Compound; System; Method; Remark; Result
monoclinic gallium oxide; S substituting for O next to Li substituting for Ga, charge +2, at a 6-fold site of Ga and a 4-fold site of O, C1 but nearly Cs symmetry, local vibrational mode: the 2nd highest of 2, an asymmetric O-S-O stretch; RPBE at r2SCAN's lattice; its lab check passed, but had no case like this; mode frequency (harmonic) 833 1/cm
(101) surface of α-cristobalite SiO2 with 4.9 Q³ silanols/nm²; gain peak (mostly the O-H stretch of weakly hydrogen-bonded OH bonded to Si and Y) in the infrared difference spectrum (after less before, reacting groups only, field normal to the surface, 20 cm-1 line width) of the step Y-O-H* + HfCl4 → Y-O-HfCl3* + HCl (earlier: YCp3 binds at O-H and loses Cp as CpH, then H2O replaces the grafted group's Cp with OH, releasing CpH (twice)), lateral cell size 1.6 nm²; r2SCAN+rVV10; "such values missed their lab check in r2SCAN+rVV10; one OH had gained or lost an atom beforehand, which the equation doesn't show; noisy force constants; the product may have lower forms"; harmonic normal-mode frequency 3632 1/cm